Calculated properties

| formula | space group | method | remark | hole effective mass m_h* harmonically averaged over directions [m_e] |
|---|---|---|---|---|
| Ag4Ge2S4TeSe | Cm, no. 8 | AM05 | doubtful | 0.195 |